DFT results

crystal	symmetry	method	remark	net spin moment [μB/atom]
La2Pd2O5	No. 84	r2SCAN meta-GGA	-	0.0
Ca8Zn7BeO16	No. 8	r2SCANh	-	0.0
Zn3P2S8	No. 118	r2SCAN+rVV10	-	0.0
Si7C	P-43m	B3LYP	-	0.0
RaGaAlSe4	No. 125	r2SCAN+rVV10	-	0.0
Ta3V3C	No. 227	r2SCAN meta-GGA	-	0.0
Hf3C2O	No. 164	r2SCAN meta-GGA	-	0.0
Ba3ZrTi2O9	P63/mmc	r2SCAN meta-GGA	-	0.0
AgCd2GaSe4	No. 121	r2SCAN+rVV10	-	0.0
NdNiGa2	Cmmm	BEEF-vdW	4f moments left out	0.0
Ca8In15SbO32	No. 166	r2SCANh	-	0.0
BaCaNdBiO6	No. 2	r2SCAN meta-GGA	4f moments left out	0.0
Sc3As2Se	Immm	r2SCAN+rVV10	-	0.0
Al15Sn8WO32	No. 1	r2SCAN meta-GGA	-	0.1
lithium aluminum diselenide	No. 122	r2SCAN meta-GGA	-	0.0
SrIn2Bi2	No. 194	DFT (PBEsol)	-	0.0